DFT results

When H_i^{×} in ThIrSi3 (No. 107) (-2% biaxial strain in the (001) plane of the ordered structure, 25-atom supercell) is calculated with r2SCAN, the density of states within about 0.4 eV of the Fermi level is 0.340 states/eV per atom.
When Va_C^{×} in Ti8AlC4 (No. 87) (simulation box of 26 atoms) is calculated with r2SCAN, the density of states within about 0.4 eV of the Fermi level is 0.654 states/eV per atom.
When Va_Mn^{×} (next to 6 Mn) in Zr3Mn8Ga (No. 156) (simulation box of 36 atoms) is calculated with HSE06, the density of states within about 0.4 eV of the Fermi level is 0.454 states/eV per atom and the spin polarisation near the Fermi level is -18.80 %.
We ran r2SCAN on Va_Ti^{×} (site 3 of 3) in Ti3Nb2CN4 (No. 107) (simulation box of 50 atoms) and found that its density of states within about 0.4 eV of the Fermi level is 0.367 states/eV per atom.
When CoPd2Cu3Sn2 (No. 47) is calculated with HISS, the density of states within about 0.4 eV of the Fermi level is 0.325 states/eV per atom.
We ran LDA on Sn_Ga in Zr5Co2Ga (No. 140) (substitution level 1/4) and found that its density of states within about 0.4 eV of the Fermi level is 1.219 states/eV per atom.
We ran r2SCAN on Rh_Mn^{×} in Hf2MnRh (No. 123) (simulation box of 32 atoms) and found that its density of states within about 0.4 eV of the Fermi level is 0.419 states/eV per atom.
We ran r2SCAN on Zn_Zr^{×} in ZrZn3 (No. 221) (simulation box of 32 atoms) and found that its density of states within about 0.4 eV of the Fermi level is 0.578 states/eV per atom.
When I substituting for Te (next to 3 Ge and 3 Sc) in a sheet of ScGeTe3 (1 in 12) is calculated with HSE06, the density of states within about 0.4 eV of the Fermi level is 0.315 states/eV per atom.
We ran MS1 on Pt_i^{×} in TiPt3Si6 (No. 156) (simulation box of 30 atoms) and found that its density of states within about 0.4 eV of the Fermi level is 0.327 states/eV per atom.
We ran PBEsol on AuAgPd2In2 (No. 8) and found that its density of states within about 0.4 eV of the Fermi level is 0.356 states/eV per atom.
When H_i^{×} in CaTaPd6 (No. 123) (simulation box of 32 atoms) is calculated with OFR2 (remark: doubtful), the density of states within about 0.4 eV of the Fermi level is 0.227 states/eV per atom.